We ran DD-RSH-CAM on tetragonal Al1 Ga1 Na2 S4 (I-4, tetragonal) and found that its calculated direct gap Eg,dir is 5.225 eV.